crystal	space group	case	experiment	functional	computed bandgap energy [eV]
BeHg2ZnTe4	R3m	-	-	evGW0@r²SCAN	1.15
C8H8I4	P21/c	under uniaxial strain of +3% in the [010] direction	-	DSH	4.58
In2Al3AsSb4	R3m	-	-	HSE	0.57
LuOI	P4/nmm	-	-	LDA+U	3.05
1T-HfS2	P-3m1	-	band gap = 1.96 eV (n-type)	GW (G₀W₀@PBEsol)	1.89
Mn6O	P-31m	under uniaxial strain of -2.25% in the [11-20] direction	-	PBEsol+DMFT	0.00
CoNi3Ge2	P4mm	-	-	DFT-LDA	0.00
Ge3Si3N8	R3	under biaxial strain of +1.5% in the (0001) plane, other dimensions fixed	-	HSE	4.21
fluorite-type PbO2	-	-	PbO2 (β, P42/mnm): optical gap = 1.7 eV	HSE	0.00
Fe4PtPdNi2	Cmmm	at 10 GPa	-	TASK	0.00
BaSr2CaS4	Cmmm	-	-	HSE	3.24
TiNbCo2Si4	P-4m2	-	-	HSEsol	0.00